Calculated properties

r2SCAN meta-GGA run on Pt2Sn3 (R-3c, rhombohedral), (10-11) facet, film thickness 11.1 Å (remark: doubtful) finished: DOS within ~0.2 eV of E_F = 0.504 states/eV per atom
HSE12s+SOC run on TaSi (Pnma, orthorhombic) finished: DOS within ~0.4 eV of E_F = 0.412 states/eV per atom
r2SCAN meta-GGA run on Ba2CdSb2 (Cmc21, orthorhombic), (100) facet, film thickness 7.3 Å finished: γ_surf = 0.70 J/m²
PET-OMat-S (machine-learned potential) run on Nb2Cr3Mo (R-3m, rhombohedral) finished: polycrystalline transverse sound velocity = 2.523 km s⁻¹, Debye temperature (elastic) = 345.3 K
rev-vdW-DF2 run on ScPd4Ga2Al (R-3m), (10-10) surface, 5.1 Å film finished: workfunction = 4.36 eV
r2SCAN+D3(BJ) run on A15 W3Si, Al_Si defect, 1-in-8 replacement finished: DOS within ~0.4 eV of E_F = 0.406 states/eV per atom
HSE06 hybrid DFT run on V5Al2 (C2/m, monoclinic), (100) facet, film thickness 9.1 Å finished: workfunction = 3.92 eV
HSE06 hybrid DFT run on InAl3P3As (R3m, rhombohedral), In_P× defect (next to 1 Al and 3 In), 32 atoms/cell (remark: doubtful) finished: total magnetic moment per cell = 0.500 μ_B, maximum site-projected spin moment = 0.092 μ_B